First-principles data

Calculations on Ba8Pt3Pd2 (C2/m) with PET-OMAD-S (machine-learned potential) (remark: without LO-TO splitting) yield a highest phonon wavenumber at q = 0 (without LO–TO splitting) of 142 cm⁻¹.
With PET-MAD-S 1.6 (machine-learned potential), we obtain for BaRhPdSb2 (P4/nmm, No. 129) (remark: without LO-TO splitting) a highest phonon wavenumber at q = 0 (without LO–TO splitting) of 200 cm⁻¹.